| Compound | Space group | System | Functional | Remark | Energy relative to the unstrained structure [meV per atom] | Average in-plane stress (tensile positive) [GPa] |
|---|---|---|---|---|---|---|
| Nb3RuN4 | P3m1 | +1.5% biaxial strain in the (0001) plane, other dimensions held | MACE-MPA-0 (machine-learned potential) | doubtful: it relaxed to a cell whose proportions differ from the given one's by over 8% | 4.597 | 3.992 |